At the r²SCAN, with faces that a learned potential relaxed and DFT didn't level, Ga2WN4 (space group Fd-3m) shows a formation energy of a 5 nm particle, from slabs that a learned potential relaxed and DFT didn't of -0.205 eV per atom.
At the r²SCAN+rVV10, with faces that a learned potential relaxed and DFT didn't level, tetragonal NaAl3As2Te2 (space group #115) (face: (1 1 4)) shows a formation energy of a 5 nm particle, from slabs that a learned potential relaxed and DFT didn't of -0.540 eV per atom.
According to r²SCAN, with faces that a learned potential relaxed and DFT didn't, InSiO3 (space group C2/c) has a formation energy of a 5 nm particle, from slabs that a learned potential relaxed and DFT didn't of -2.255 eV per atom.
According to r²SCAN, with faces that a learned potential relaxed and DFT didn't, hexagonal MgIr (space group #194) (face: (0 0 1)) has a formation energy of a 5 nm particle, from slabs that a learned potential relaxed and DFT didn't of -0.033 eV per atom.